Simulation summary

- bare Cu(111) surface, reaction BuNH2 → C4H10N* + H* (by N-H scission; BuNH2 = butylamine), surface cell area 0.88 nm²: r2SCAN+rVV10 dTS(N–H) of the bond cleaved in the reaction 1.61 angstrom, TS imaginary frequency (lower bound) 1243 1/cm